{"formula": "Cl6 In1 Na2 Sc1", "sg": "R3", "case": "ε = +2.25% along [1-100], all other strain components zero", "xc": "r2SCAN", "remark": "doubtful", "mean electron mass [m_e]": 5.31}
{"formula": "Ag1 Al2 Cu2 Rh3", "sg": "Pmmm", "case": "ε = +1.6% along [010], all other strain components zero", "xc": "HSE06", "computed band gap [eV]": 0.00}
{"formula": "MgAgP", "sg": "P4/nmm", "xc": "HSE06", "remark": "without LO-TO splitting", "top optical phonon [cm-1]": 333}
{"formula": "MgTiIrGa", "sg": "F-43m", "xc": "LDA", "mean electron mass [m_e]": 0.88}
{"formula": "chalcopyrite copper aluminum diselenide", "sg": "I-42d", "case": "-0.5% strain applied along the [001] axis", "xc": "PBEsol", "computed smallest direct gap [eV]": 0.950, "observed": "unstrained CuAlSe2 (chalcopyrite, I-42d): band gap 2.65 eV (110 K)"}
{"formula": "GeBr2 (germanium dibromide)", "sg": "P-3m1", "xc": "HSE06", "computed smallest direct gap [eV]": 2.978}
{"formula": "N5 O2 Ta2 Y3", "sg": "I4/mmm", "case": "in the La3Ta2N5O2 lattice", "xc": "PBEsol", "mean electron mass [m_e]": 0.14}
{"formula": "Eu2SiN2O2", "sg": "P-3m1", "xc": "SevenNet-l3i5 (machine-learned potential)", "volume [Å³/atom]": 17.3}
{"formula": "Fe1 O3 Ru1", "sg": "R3c", "xc": "GAM", "remark": "doubtful: the cell isn't fully relaxed", "net moment [μB/atom]": 1.20}
{"formula": "Mn1 Pt2 Zr1", "sg": "I-4m2", "case": "UUD spin structure", "xc": "r2SCAN", "net moment [μB/atom]": 0.34}
{"formula": "C6H11AuCl2S3", "sg": "P212121", "case": "-1% strain applied along the [001] axis", "xc": "BEEF-vdW", "hole mass (harmonic mean over directions) [m_e]": 4.878}
{"formula": "Al1 Zn2 Zr5", "sg": "I4/mmm", "xc": "PET-MAD-S 1.6 (machine-learned potential)", "shear modulus (Hill average) [GPa]": 38.67, "Young's modulus (Hill average) [GPa]": 100.2, "elastic constant C11 [GPa]": 111.6, "elastic constant C12 [GPa]": 66.09, "elastic constant C13 [GPa]": 64.21, "elastic constant C33 [GPa]": 123.3}
{"formula": "Cl1 H2 I3 Sc1 Y1", "sg": "P3m1", "xc": "MACE-MPA-0+D3(BJ) (machine-learned potential)", "energy of formation [eV/atom]": -1.52}
{"formula": "C6H10INO2", "sg": "P-1", "case": "at 8 GPa", "xc": "r2SCAN+D3(BJ)", "hole mass (harmonic mean over directions) [m_e]": 1.978}
{"formula": "Cl6 Hg1 Rb1 Tl1", "sg": "P312", "case": "in the CsHgTlCl6 lattice", "xc": "HSE06", "mean distance to the nearest neighbour [Å]": 2.719, "mean distance from the Rb site to its 6 nearest neighbours [Å]": 3.493}
{"formula": "Bi1 Br6 Cd1 Cs1", "sg": "P312", "xc": "HSE06", "volume [Å³/atom]": 42.5}